Simulation summary

* rearranged form of bare monoclinic ZrO2(001), after replacing 11.2 O per nm² by S, reaction O(surface) + H2S(g) → S(surface) + H2O(g), surface area of 1.07 nm² per cell: HSE06//r2SCAN+rVV10 (remark: not checked against measurements; a rebuilt layer, which a real surface needn't reach) mean reaction energy between zero coverage and this coverage 0.30 eV, mean reaction energy between 8.4 nm⁻² and this coverage 0.50 eV